Computed values

kesterite ZnAg₂SiS₄ was studied in r2SCAN+rVV10, where its net magnetic moment equals 0.00 μB per atom.
SnGd₂O₅ (Pnma) was studied in r2SCAN+rVV10 (remark: the magnetic order is undecided), where its net magnetic moment equals 0.00 μB per atom.